formula  symmetry  theory  volume [Å³/atom]
YRh3Ge2  Imma  r2SCAN meta-GGA  16.7
Ca4SbAsN  Cmcm  r2SCAN+rVV10  24.4
SrY12Ni6  Im-3  r2SCAN meta-GGA  26.2
ZnCoMnF6  P-31c  r2SCAN+U  12.0
Ba2Ga  I4/mmm  r2SCAN+rVV10  42.7
Sn3Sb2Se6  P-3  r2SCAN+rVV10  29.2
ordered IrIn0.2Al0.8  P4/mmm  r2SCAN meta-GGA  14.1
ScZr2Ti3N6  C2/m  r2SCAN meta-GGA  10.6
CaLaCoNbO6  Pc  r2SCAN+U  12.4
KVPS5  C2/m  r2SCAN+rVV10  23.6
SiH3F  P21/c  r2SCAN+rVV10  12.4
V3Mn4Al  Pmmm  r2SCAN meta-GGA  13.6
ZrIr3B4  P63/m  r2SCAN meta-GGA  11.0
MgCoMn3O8  C2/m  r2SCAN+U  10.7
ErICl2  C2/m  r2SCAN+rVV10  33.3
TiTaSi  P-62m  r2SCAN meta-GGA  15.6